Crystal, Symmetry, System, Functional, Remark, Result
skutterudite BaRu4Sb12, -, -, DFT-r2SCAN, -, phonon free energy at 50 K 25 meV/atom; phonon free energy at 100 K 20 meV/atom; phonon free energy at 200 K -2 meV/atom; phonon free energy at 298 K -35 meV/atom; phonon free energy at 600 K -182 meV/atom; phonon free energy at 1000 K -437 meV/atom
Ca(BF4)2, C2/m, conduction-band electrons, HSE06 + SOC, -, S at carrier concentration 1e+18 cm⁻³ and T = 600 K -537 μV K⁻¹; S at carrier concentration 1e+19 cm⁻³ and T = 600 K -340 μV K⁻¹; S at carrier concentration 1e+20 cm⁻³ and T = 600 K -157 μV K⁻¹; S at carrier concentration 1e+21 cm⁻³ and T = 600 K -43 μV K⁻¹
InGa7O12, P-1, temperature: 300 K, DFT-r2SCAN, -, force from third-order IFCs as % of that from second-order IFCs at classical thermal displacements 15; 4ph percentage of the scattering rate of heat-carrying modes 4
Ag2NiPdO4, P2/m, -, r2SCAN+U, -, 1D u_rms(Ag) at 0 K 0.041 angstrom; 1D u_rms(Ni) at 0 K 0.039 angstrom; 1D u_rms(Pd) at 0 K 0.029 angstrom; 1D u_rms(O) at 0 K 0.052 angstrom
SrGaSbO5, C2/c, -, DFT-r2SCAN, -, phonon free energy at 50 K 68 meV/atom; phonon free energy at 100 K 66 meV/atom; phonon free energy at 200 K 57 meV/atom; phonon free energy at 298 K 40 meV/atom; phonon free energy at 600 K -47 meV/atom; phonon free energy at 1000 K -218 meV/atom
Er(SeO3)F, P2_1/c, temperature: 300 K, DFT-r2SCAN, -, phonon frequency below which 50% of the heat is carried 50 cm-1; phonon frequency below which 90% of the heat is carried 153 cm-1
SrBi5O9, P1, -, r2SCAN+rVV10, -, E_above_hull 95 meV/atom; energy of cohesion 4.18 eV/atom; ρ_calc 8.33 g cm⁻³; ΔEf with SOC -1.349 eV/atom
Zn2SiO4 phase II, -, -, DFT-r2SCAN, signs depend on the cell's orientation, d14 -0.9 pC/N; d36 12.2 pC/N
ZrVO4F, C2/m, -, DFT-r2SCAN, without LO-TO splitting, ω_max(Γ) 967 cm-1
TiTaC2, P4/mmm, temperature: 600 K, DFT-r2SCAN, -, force from third-order IFCs as % of that from second-order IFCs at classical thermal displacements 14; 4ph percentage of the scattering rate of heat-carrying modes 8; wave-like tunneling share of κL in percent 1
Zr3Al4C6, R-3m, -, DFT-r2SCAN, -, dω/dP of the highest-frequency phonon 5.6 cm-1/GPa; mode Grüneisen parameter of the highest-frequency phonon 1.37; γ_min for phonon modes with ω ≥ 50 cm-1 0.78; K 199 GPa
HgCdTe2, Pmn2_1, temperature: 300 K, r2SCAN+rVV10, -, "lattice thermal conductivity along the a axis 0.76 W/mK; κ_lat (b axis) 0.59 W/mK; κL,c 0.67 W/mK"